Simulation summary

When tetragonal Fe9Pt2Pd (space group P4/mmm) is calculated with EAM (force field) (remark: without LO-TO splitting), the highest phonon wavenumber at q = 0 (without LO–TO splitting) is 262 1/cm. We ran GGA-PBEsol on rhombohedral MgZnTe2 (space group R3m) (remark: without LO-TO splitting) and found that its highest phonon wavenumber at q = 0 (without LO–TO splitting) is 265 1/cm.